Calculated properties

GaAs (F-43m) with O on 3.12% of the As sites (6.9×10²⁰ cm⁻³), periodic array of neutral dopants, at the undoped r2SCAN lattice, no spin-orbit coupling
functional: r²SCAN
remark: not checked against measurements; its carriers are neither clearly free nor bound; the conduction band edge is ill-defined
shift of the lowest split CBM level upon doping: -0.928 eV
Bloch spectral weight of the lowest-lying level of the split CB edge: 40 %
ΔE_C on doping, 2nd-lowest sublevel of the split edge: 0.243 eV
unfolded spectral weight of the second-lowest component of the split conduction band minimum: 47 %

hexagonal SiC (4H, P6₃mc) with 1.0×10²¹ Ge atoms/cm³ occupying 2.08% of the C positions, ordered array of neutral impurities on quasi-cubic (k) sites, 4 nearest-neighbor Si, pure host's r2SCAN lattice, local symmetry 3m, spin-orbit coupling neglected
functional: LAK on r²SCAN geometries
remark: not checked against measurements; another form is close in energy, and other methods may prefer it
shift of the lowest split CBM level upon doping: -0.106 eV
Bloch spectral weight of the lowest-lying level of the split CB edge: 17 %
ΔE_C on doping, 2nd-lowest sublevel of the split edge: -0.023 eV
unfolded spectral weight of the second-lowest component of the split conduction band minimum: 55 %
shift ΔE of the third-lowest CBM-derived level upon doping: 0.079 eV
spectral weight of the third-lowest level into which the conduction band edge splits: 15 %

Nb-doped 2H-MoS2 (P63/mmc, 12.5% of Mo sites substituted, 2.3×10²¹ cm⁻³), layered bulk, neutral dopants in a periodic supercell, undoped r2SCAN+rVV10 lattice parameters, without SOC
functional: HSE06 on r²SCAN+rVV10 geometries
remark: not checked against measurements
shift of the lowest split CBM level upon doping: 0.083 eV
Bloch spectral weight of the lowest-lying level of the split CB edge: 73 %
ΔE_C on doping, 2nd-lowest sublevel of the split edge: 0.175 eV
unfolded spectral weight of the second-lowest component of the split conduction band minimum: 18 %

hexagonal SiC (4H, P6₃mc) with 1.0×10²¹ P atoms/cm³ occupying 2.08% of the Si positions, ordered array of neutral impurities on quasi-cubic (k) sites, 4 nearest-neighbor C, pure host's r2SCAN lattice, local symmetry 3m, spin-orbit coupling neglected
functional: TASK on r²SCAN geometries
remark: not checked against measurements; another form is close in energy, and other methods may prefer it
shift of the lowest split CBM level upon doping: -0.108 eV
Bloch spectral weight of the lowest-lying level of the split CB edge: 33 %
ΔE_C on doping, 2nd-lowest sublevel of the split edge: -0.053 eV
unfolded spectral weight of the second-lowest component of the split conduction band minimum: 64 %

hexagonal SiC (4H, P6₃mc) with 1.0×10²¹ In atoms/cm³ occupying 2.08% of the C positions, neutral dopant in a periodic supercell, hexagonal site with 4 Si neighbors, undoped r2SCAN lattice parameters, 3m site symmetry, without SOC
functional: r²SCAN
remark: not checked against measurements; another form is close in energy, and other methods may prefer it
dopant-induced shift of the lowest split conduction-band-edge level in the minority spin channel: -0.147 eV
spectral weight of the lowest minority-spin CBM-derived level: 23 %
dopant-induced shift ΔE of the second-lowest sublevel of the minority-spin conduction-band edge: 0.082 eV
spectral weight of the second-lowest CBM-derived level (minority spin): 69 %

hexagonal SiC (4H, P6₃mc) with 1.0×10²¹ Te atoms/cm³ occupying 2.08% of the C positions, periodic array of neutral dopants, site beside 4 Si (hexagonal), at the undoped r2SCAN lattice, site symmetry m, no spin-orbit coupling
functional: LAK on r²SCAN geometries
remark: not checked against measurements; another form is close in energy, and other methods may prefer it; the conduction band edge is ill-defined
shift of the lowest split CBM level upon doping: -1.243 eV
Bloch spectral weight of the lowest-lying level of the split CB edge: 14 %
ΔE_C on doping, 2nd-lowest sublevel of the split edge: -0.186 eV
unfolded spectral weight of the second-lowest component of the split conduction band minimum: 15 %
shift ΔE of the third-lowest CBM-derived level upon doping: -0.041 eV
spectral weight of the third-lowest level into which the conduction band edge splits: 53 %

2H-WSe2 (P63/mmc) with Re on 4.17% of the W sites (6.7×10²⁰ cm⁻³), bulk layered crystal, periodic array of neutral dopants, at the undoped r2SCAN+rVV10 lattice, site symmetry mm2, no spin-orbit coupling
functional: LAK on r²SCAN+rVV10 geometries
remark: not checked against measurements; another form is close in energy, and other methods may prefer it
doping-induced shift of the lowest sublevel of the split conduction band edge (majority spin): -0.673 eV
spectral weight carried by the lowest component of the split majority-spin conduction band edge: 10 %
doping-induced shift of the second-lowest majority-spin CBM sublevel: 0.005 eV
spectral weight of the second-lowest level into which the conduction band edge splits (majority spin): 73 %
shift on doping of the third-lowest level into which the conduction band edge splits (majority spin): 0.125 eV
spectral weight of the third-lowest level into which the conduction band edge splits (majority spin): 11 %

InGaZnO4:Sb (R3m, 11.1% substitution on the Ga site, [Sb] = 1.4×10²¹ cm⁻³), non-SOC calculation, crystal with distinct Ga and Zn layers, ordered array of charge-neutral dopants, undoped lattice constants from r2SCAN
functional: HSE06 on r²SCAN geometries
remark: not checked against measurements; the conduction band edge is ill-defined
shift of the lowest split CBM level upon doping: -1.208 eV
Bloch spectral weight of the lowest-lying level of the split CB edge: 55 %
ΔE_C on doping, 2nd-lowest sublevel of the split edge: 0.813 eV
unfolded spectral weight of the second-lowest component of the split conduction band minimum: 44 %

C-doped GaAs (F-43m, 8.1×10²⁰ cm⁻³, 3.7% of Ga sites substituted), non-SOC calculation, ordered array of neutral impurities, host at its undoped r2SCAN lattice constants
functional: TASK on r²SCAN geometries
remark: not checked against measurements; the conduction band edge is ill-defined
shift of the lowest split CBM level upon doping: -1.365 eV
Bloch spectral weight of the lowest-lying level of the split CB edge: 20 %
ΔE_C on doping, 2nd-lowest sublevel of the split edge: 0.151 eV
unfolded spectral weight of the second-lowest component of the split conduction band minimum: 74 %

Fd-3m Ge_(1−x)In_x with x = 0.781% (3.4×10²⁰ substitutional In atoms per cm³), periodically repeated neutral dopants, lattice constants fixed at the undoped r2SCAN values, no SOC, L-point conduction band edge
functional: TASK on r²SCAN geometries
remark: not checked against measurements
shift of the lowest split CBM level upon doping: 0.016 eV
Bloch spectral weight of the lowest-lying level of the split CB edge: 74 %
ΔE_C on doping, 2nd-lowest sublevel of the split edge: 0.085 eV
unfolded spectral weight of the second-lowest component of the split conduction band minimum: 20 %

InAs (F-43m) with O on 1.56% of the As sites (2.8×10²⁰ cm⁻³), periodic array of neutral dopants, at the undoped r2SCAN+rVV10 lattice, no spin-orbit coupling
functional: TASK on r²SCAN geometries
remark: not checked against measurements; its carriers are neither clearly free nor bound; the conduction band edge is ill-defined
shift of the lowest split CBM level upon doping: -0.437 eV
Bloch spectral weight of the lowest-lying level of the split CB edge: 61 %
ΔE_C on doping, 2nd-lowest sublevel of the split edge: 0.497 eV
unfolded spectral weight of the second-lowest component of the split conduction band minimum: 36 %

Bi-doped SiGe (F-43m, 2.2×10²⁰ cm⁻³, 0.926% of Ge sites substituted), atomically ordered alloy, neutral dopants on a regular lattice, r2SCAN cell of the dopant-free crystal, SOC off
functional: LAK on r²SCAN geometries
remark: not checked against measurements
shift of the lowest split CBM level upon doping: -0.059 eV
Bloch spectral weight of the lowest-lying level of the split CB edge: 46 %
ΔE_C on doping, 2nd-lowest sublevel of the split edge: -0.011 eV
unfolded spectral weight of the second-lowest component of the split conduction band minimum: 50 %

hexagonal SiC (4H, P6₃mc) with 1.3×10²¹ As atoms/cm³ occupying 2.78% of the C positions, neutral dopant in a periodic supercell, hexagonal site with 4 Si neighbors, undoped r2SCAN lattice parameters, 3m site symmetry, without SOC
functional: TASK on r²SCAN geometries
remark: not checked against measurements; another form is close in energy, and other methods may prefer it
shift of the lowest split CBM level upon doping: -0.193 eV
Bloch spectral weight of the lowest-lying level of the split CB edge: 88 %
ΔE_C on doping, 2nd-lowest sublevel of the split edge: 0.075 eV
unfolded spectral weight of the second-lowest component of the split conduction band minimum: 8 %

GaAs (F-43m) with Sn on 1.56% of the Ga sites (3.4×10²⁰ cm⁻³), periodic array of neutral dopants, at the undoped r2SCAN lattice, no spin-orbit coupling
functional: LAK on r²SCAN geometries
remark: not checked against measurements
shift of the lowest split CBM level upon doping: -0.057 eV
Bloch spectral weight of the lowest-lying level of the split CB edge: 91 %
ΔE_C on doping, 2nd-lowest sublevel of the split edge: 0.139 eV
unfolded spectral weight of the second-lowest component of the split conduction band minimum: 7 %

Fd-3m Ge_(1−x)C_x with x = 0.463% (2.0×10²⁰ substitutional C atoms per cm³), periodically repeated neutral dopants, lattice constants fixed at the undoped r2SCAN values, no SOC, L-point conduction band edge
functional: r²SCAN
remark: not checked against measurements
shift of the lowest split CBM level upon doping: -0.116 eV
Bloch spectral weight of the lowest-lying level of the split CB edge: 22 %
ΔE_C on doping, 2nd-lowest sublevel of the split edge: -0.008 eV
unfolded spectral weight of the second-lowest component of the split conduction band minimum: 74 %

heavily germanium-doped InP (F-43m, 1.2×10²¹ dopant atoms/cm³ on 6.25% of the indium sites), without spin-orbit coupling, r2SCAN+rVV10 cell size and shape kept as before doping, periodically spaced neutral dopants
functional: HSE06 on r²SCAN geometries
remark: not checked against measurements; its carriers are neither clearly free nor bound; the conduction band edge is ill-defined
doping-induced shift of the lowest sublevel of the split conduction band edge (majority spin): -0.404 eV
spectral weight carried by the lowest component of the split majority-spin conduction band edge: 79 %
doping-induced shift of the second-lowest majority-spin CBM sublevel: 0.872 eV
spectral weight of the second-lowest level into which the conduction band edge splits (majority spin): 19 %

N-doped 2H-WS2 (P63/mmc, 6.25% of S sites substituted, 2.3×10²¹ cm⁻³), layered bulk, neutral dopants in a periodic supercell, undoped r2SCAN+rVV10 lattice parameters, without SOC
functional: TASK on r²SCAN+rVV10 geometries
remark: not checked against measurements; its carriers are neither clearly free nor bound
shift of the lowest split CBM level upon doping: 0.065 eV
Bloch spectral weight of the lowest-lying level of the split CB edge: 38 %
ΔE_C on doping, 2nd-lowest sublevel of the split edge: 0.185 eV
unfolded spectral weight of the second-lowest component of the split conduction band minimum: 23 %
shift ΔE of the third-lowest CBM-derived level upon doping: 0.275 eV
spectral weight of the third-lowest level into which the conduction band edge splits: 22 %

β-Ga2O3 (C2/m) with Tl on 8.33% of the Ga sites (3.2×10²¹ cm⁻³), periodic array of neutral dopants, site beside 6 O, at the undoped r2SCAN lattice, site symmetry m, no spin-orbit coupling
functional: TASK on r²SCAN geometries
remark: not checked against measurements
shift of the lowest split CBM level upon doping: -0.495 eV
Bloch spectral weight of the lowest-lying level of the split CB edge: 88 %
ΔE_C on doping, 2nd-lowest sublevel of the split edge: 1.865 eV
unfolded spectral weight of the second-lowest component of the split conduction band minimum: 10 %

Si3Ge (P-4m2) at a substitutional Bi doping level of 1.5×10²¹/cm³ (12.5% of Ge positions), atomically ordered alloy, neutral dopants on a regular lattice, r2SCAN cell of the dopant-free crystal, SOC off
functional: LAK on r²SCAN geometries
remark: not checked against measurements
shift of the lowest split CBM level upon doping: -0.401 eV
Bloch spectral weight of the lowest-lying level of the split CB edge: 80 %
ΔE_C on doping, 2nd-lowest sublevel of the split edge: 0.260 eV
unfolded spectral weight of the second-lowest component of the split conduction band minimum: 16 %

hexagonal 2H-MoSe2 (P63/mmc) with Se sites 2.08% occupied by N (6.7×10²⁰ dopants/cm³), layered bulk, neutral dopants in a periodic supercell, undoped r2SCAN+rVV10 lattice parameters, without SOC
functional: TASK on r²SCAN+rVV10 geometries
remark: not checked against measurements; its carriers are neither clearly free nor bound
dopant-induced shift of the lowest split conduction-band-edge level in the minority spin channel: -0.034 eV
spectral weight of the lowest minority-spin CBM-derived level: 16 %
dopant-induced shift ΔE of the second-lowest sublevel of the minority-spin conduction-band edge: 0.055 eV
spectral weight of the second-lowest CBM-derived level (minority spin): 55 %
shift on doping of the third-lowest level into which the conduction band edge splits (minority spin): 0.127 eV
spectral weight of the third-lowest level into which the conduction band edge splits (minority spin): 13 %

4H-SiC (P63mc) with As on 6.25% of the Si sites (3.0×10²¹ cm⁻³), periodic array of neutral dopants, site beside 4 C (quasi-cubic), at the undoped r2SCAN lattice, site symmetry 3m, no spin-orbit coupling
functional: TASK on r²SCAN geometries
remark: not checked against measurements; another form is close in energy, and other methods may prefer it
shift of the lowest split CBM level upon doping: -0.190 eV
Bloch spectral weight of the lowest-lying level of the split CB edge: 86 %
ΔE_C on doping, 2nd-lowest sublevel of the split edge: 0.110 eV
unfolded spectral weight of the second-lowest component of the split conduction band minimum: 8 %

Fd-3m Ge_(1−x)Te_x with x = 0.781% (3.4×10²⁰ substitutional Te atoms per cm³), periodically repeated neutral dopants, lattice constants fixed at the undoped r2SCAN values, no SOC, L-point conduction band edge
functional: r²SCAN
remark: not checked against measurements; its carriers are neither clearly free nor bound
shift of the lowest split CBM level upon doping: -0.274 eV
Bloch spectral weight of the lowest-lying level of the split CB edge: 15 %
ΔE_C on doping, 2nd-lowest sublevel of the split edge: -0.031 eV
unfolded spectral weight of the second-lowest component of the split conduction band minimum: 74 %

Ge (Fd-3m) with N on 3.12% of the Ge sites (1.4×10²¹ cm⁻³), periodic array of neutral dopants, at the undoped r2SCAN lattice, no spin-orbit coupling, conduction band edge taken at L
functional: HSE06 on r²SCAN geometries
remark: not checked against measurements; its carriers are neither clearly free nor bound; the conduction band edge is ill-defined
shift of the lowest split CBM level upon doping: -1.036 eV
Bloch spectral weight of the lowest-lying level of the split CB edge: 17 %
ΔE_C on doping, 2nd-lowest sublevel of the split edge: -0.094 eV
unfolded spectral weight of the second-lowest component of the split conduction band minimum: 68 %

C-doped GaAs (F-43m, 6.9×10²⁰ cm⁻³, 3.12% of As sites substituted), non-SOC calculation, ordered array of neutral impurities, host at its undoped r2SCAN lattice constants
functional: HSE06 on r²SCAN geometries
remark: not checked against measurements
shift of the lowest split CBM level upon doping: -0.131 eV
Bloch spectral weight of the lowest-lying level of the split CB edge: 87 %
ΔE_C on doping, 2nd-lowest sublevel of the split edge: 0.370 eV
unfolded spectral weight of the second-lowest component of the split conduction band minimum: 10 %

β-Ga2O3 (space group C2/m) doped with 6.3×10²⁰ cm⁻³ W substituting for 1.67% of the Ga, neutral dopant in a periodic supercell, site coordinated by 6 O, undoped r2SCAN lattice parameters, C_s site symmetry, without SOC
functional: r²SCAN
remark: not checked against measurements; dopant states pin the Fermi level, so the carrier count is an estimate
doping-induced shift of the lowest sublevel of the split conduction band edge (majority spin): -0.183 eV
spectral weight carried by the lowest component of the split majority-spin conduction band edge: 11 %
doping-induced shift of the second-lowest majority-spin CBM sublevel: 0.043 eV
spectral weight of the second-lowest level into which the conduction band edge splits (majority spin): 86 %

tin-doped 4H-SiC (P6_3mc) with [Sn_C] = 3.8×10²⁰ cm⁻³ (0.781% of that sublattice), neutral dopant in a periodic supercell, hexagonal site with 4 Si neighbors, undoped r2SCAN lattice parameters, 3m site symmetry, without SOC
functional: LAK on r²SCAN geometries
remark: not checked against measurements; another form is close in energy, and other methods may prefer it
shift of the lowest split CBM level upon doping: -0.146 eV
Bloch spectral weight of the lowest-lying level of the split CB edge: 27 %
ΔE_C on doping, 2nd-lowest sublevel of the split edge: 0.013 eV
unfolded spectral weight of the second-lowest component of the split conduction band minimum: 66 %

tellurium-doped 4H-SiC (P6_3mc) with [Te_Si] = 7.6×10²⁰ cm⁻³ (1.56% of that sublattice), neutral dopant in a periodic supercell, hexagonal site with 4 C neighbors, undoped r2SCAN lattice parameters, 3m site symmetry, without SOC
functional: HSE06 on r²SCAN geometries
remark: not checked against measurements; another form is close in energy, and other methods may prefer it
shift of the lowest split CBM level upon doping: -1.393 eV
Bloch spectral weight of the lowest-lying level of the split CB edge: 8 %
ΔE_C on doping, 2nd-lowest sublevel of the split edge: -0.037 eV
unfolded spectral weight of the second-lowest component of the split conduction band minimum: 65 %
shift ΔE of the third-lowest CBM-derived level upon doping: 0.038 eV
spectral weight of the third-lowest level into which the conduction band edge splits: 19 %

Ge (Fd-3m) with Ga on 1.56% of the Ge sites (6.8×10²⁰ cm⁻³), periodic array of neutral dopants, at the undoped r2SCAN lattice, no spin-orbit coupling, conduction band edge taken at L
functional: TASK on r²SCAN geometries
remark: not checked against measurements
shift of the lowest split CBM level upon doping: 0.042 eV
Bloch spectral weight of the lowest-lying level of the split CB edge: 74 %
ΔE_C on doping, 2nd-lowest sublevel of the split edge: 0.189 eV
unfolded spectral weight of the second-lowest component of the split conduction band minimum: 18 %

monoclinic β-Ga2O3 (C2/m) with 4.17% of the Ga atoms replaced by Ta (1.6×10²¹ cm⁻³), neutral dopant in a periodic supercell, site coordinated by 6 O, undoped r2SCAN lattice parameters, without SOC
functional: LAK on r²SCAN geometries
remark: not checked against measurements
doping-induced shift of the lowest sublevel of the split conduction band edge (majority spin): -0.093 eV
spectral weight carried by the lowest component of the split majority-spin conduction band edge: 56 %
doping-induced shift of the second-lowest majority-spin CBM sublevel: 0.178 eV
spectral weight of the second-lowest level into which the conduction band edge splits (majority spin): 42 %

InP (F-43m) with Sn on 3.7% of the In sites (7.3×10²⁰ cm⁻³), periodic array of neutral dopants, at the undoped r2SCAN+rVV10 lattice, no spin-orbit coupling
functional: r²SCAN
remark: not checked against measurements
shift of the lowest split CBM level upon doping: -0.158 eV
Bloch spectral weight of the lowest-lying level of the split CB edge: 84 %
ΔE_C on doping, 2nd-lowest sublevel of the split edge: 0.399 eV
unfolded spectral weight of the second-lowest component of the split conduction band minimum: 16 %

hexagonal SiC (4H, P6₃mc) with 1.3×10²¹ Bi atoms/cm³ occupying 2.78% of the Si positions, ordered array of neutral impurities on quasi-cubic (k) sites, 4 nearest-neighbor C, pure host's r2SCAN lattice, local symmetry 3m, spin-orbit coupling neglected
functional: r²SCAN
remark: not checked against measurements; another form is close in energy, and other methods may prefer it; its carriers are neither clearly free nor bound
shift of the lowest split CBM level upon doping: -0.270 eV
Bloch spectral weight of the lowest-lying level of the split CB edge: 49 %
ΔE_C on doping, 2nd-lowest sublevel of the split edge: 0.000 eV
unfolded spectral weight of the second-lowest component of the split conduction band minimum: 41 %

W-doped SnO2 (P42/mnm, 6.25% of Sn sites substituted, 1.7×10²¹ cm⁻³), non-SOC calculation, ordered array of neutral impurities, host at its undoped r2SCAN lattice constants
functional: r²SCAN
remark: not checked against measurements; dopant states pin the Fermi level, so the carrier count is an estimate
doping-induced shift of the lowest sublevel of the split conduction band edge (majority spin): -0.164 eV
spectral weight carried by the lowest component of the split majority-spin conduction band edge: 15 %
doping-induced shift of the second-lowest majority-spin CBM sublevel: 0.169 eV
spectral weight of the second-lowest level into which the conduction band edge splits (majority spin): 81 %